Computed values

| Compound | Case | Functional | Remark | Thermodynamic charge-state transition energy (+2/+1) measured from the valence band top of amorphous In$_2$O$_3$ [eV] | Thermodynamic charge-state transition energy (+1/0) measured from the valence band top of amorphous In$_2$O$_3$ [eV] |
|---|---|---|---|---|---|
| V_O with added S near the a-HfO$_2$/a-In$_2$O$_3$ interface | 5.4 Å into the amorphous HfO2 from interface 1 | HISS | one site in one model; a metastable level in HSE06; the same calculation in HSE06 missed its lab check | 2.79 | 1.59 |